{"formula": "AlB2-type CaSi₂", "xc": "r2SCAN", "Ca 3d partial density of states at the Fermi level per eV per Ca atom": 0.38, "Si 3p partial density of states at the Fermi level per eV per Si atom": 0.32}